Computed values

With BLYP, we obtain for Ga4InHgSe8 (P-42m) (remark: doubtful: it relaxed to a cell whose proportions differ from the given one's by over 8%) a volume of 30.2 Å³ per atom.
With r2SCAN, we obtain for CdZnK6H10 (I-42m) (+1% biaxial strain in the (001) plane) a hole mass (harmonic mean over directions) of 2.174 m_e, an energy relative to the unstrained cell of 0.186 meV/atom and a mean in-plane stress, positive in tension of 0.284 GPa.
With r2SCAN, we obtain for Bi2CaSr2 (Cmc21) (remark: doubtful: it relaxed to a cell whose proportions differ from the given one's by over 8%) an elastic Debye temperature of 158.9 K.
With EAM (force field), we obtain for ordered TaW0.8Mo0.2 (P4/mmm) a shear modulus (Hill average) of 99.68 GPa, a Young's modulus (Hill average) of 262.3 GPa, an elastic constant C11 of 343.7 GPa, an elastic constant C12 of 183.7 GPa, an elastic constant C13 of 184.1 GPa and an elastic constant C33 of 344.4 GPa.
With r2SCAN, we obtain for PtCu4Co2Mn (Fmm2) a density of states within about 0.2 eV of the Fermi level of 0.499 states/eV per atom, a spin polarisation near the Fermi level of -38.22 % and a largest spin moment on one atom of 3.875 μB.
Calculations on Cs4Ca2Cl4IBr3 (Amm2) (+1% uniaxial strain along [010]) with PET-MAD-S 1.6 (machine-learned potential) yield a volume of 38.9 Å³ per atom.
Calculations on AgHgInTe3 (Cc) with r2SCAN yield a density of 6.449 g/cm³, a mean distance to the nearest neighbour of 2.788 Å, a lattice constant a of 7.953 Å, a lattice constant b of 13.86 Å, a lattice constant c of 7.972 Å and a β of the conventional cell of 109.1 °.
Calculations on TaRbBr6 (R-3m) with LDA (remark: doubtful: the result may owe much to the strain of another method's geometry) yield a mean electron effective mass of 1.88 electron masses.